Task: estimate the AM05 result for ScAl4As5 (space group I-4).
Answer: V/N 24.0 Å³/atom

Task: estimate the TM result for Sc4YAlN6 (space group Amm2).
Answer: V/N 11.6 Å³/atom

Q: What does PET-OMat-S (machine-learned potential) give for Ag1 Au1 Ca6 Sn4 (space group I4/mmm)?
A: The V/N is 27.3 Å³/atom.

Q: What does r²SCAN-L give for Ga2 N5 Sc3 (space group C2/m)?
A: The V/N is 10.7 Å³/atom.